At the DD-PBE0 on HSE06 geometries level, vanadium (V, which isn't a vacancy) on Si's site next to a vacancy of Si in 4H-SiC (P63mc) (4H polytype, charge -1, spin 1, on the hexagonal site of Si and the quasi-cubic site of Si, about Cs symmetry, nucleus: C with 3 Si at 1.84 Å, with the most spin) shows a ¹³C isotropic hyperfine parameter a_iso of 61.0 MHz, a b(¹³C) (where A∥ = a + 2b) of 25.5 MHz and a Voronoi atomic spin population ρ of 0.580 electrons.

According to r2SCAN on HSE06 geometries, Co on C's site in C (Fd-3m) (charge -1, spin 1, about C3v symmetry, nucleus: C with 4 C at 1.52 to 1.56 Å, 2.49 Å from the atom with the most spin, mean of 3 alike) (remark: in a test radical the isotropic part was over 25% off the all-electron value) has a ¹³C isotropic hyperfine parameter a_iso of -5.06 MHz and a b(¹³C) (where A∥ = a + 2b) of 0.69 MHz.